First-principles data

Pm2MnCl8 (#12)
functional: r²SCAN+U+rVV10 shifted to the HSE06 gap
refractive index at long wavelengths: 1.87
electronic permittivity: 3.49
refractive index at 589 nm: 1.90
birefringence at long wavelengths: 0.087
birefringence at 589 nm: 0.094
Abbe number: 36

CrAl2 (#62)
functional: r²SCAN
log moment slope with log volume: 1.04
hydrostatic bulk modulus: 100 GPa

Zr2TiC2 (#12)
functional: r²SCAN
elastic constant (C11): 341 GPa
elastic constant (C12): 81.2 GPa
elastic constant (C13): 92.9 GPa
elastic constant (C22): 379 GPa
elastic constant (C23): 87.4 GPa
elastic constant (C33): 326 GPa

ordered AgTe0.5Se0.5 (#1)
functional: r²SCAN+rVV10
electrons per atom (filled shells, Se 4p): 4.8
band centre from the Fermi level (filled shells, Se 4p): -2.80 eV